Within GGA-PBEsol, TiZrIn [I4mm] is found to have a lowest zone-centre optic mode frequency (negative when imaginary) of 149.8 1/cm. Zn3N2 [P63/mmc] was studied in HSE, where its calculated E_gap equals 0.57 eV. As measured, Zn3N2 (Ia-3) has an optical gap of 1.52 eV (film, direct transition assumed, optical absorption). MgZn4S4Se [R3m] (+2% biaxial strain parallel to (0001)) was studied in HSE, where its calculated minimum direct band gap equals 2.756 eV. Within LDA, PtCuGa2 [I-4m2] is found to have a volume per atom of 13.5 Å3/atom.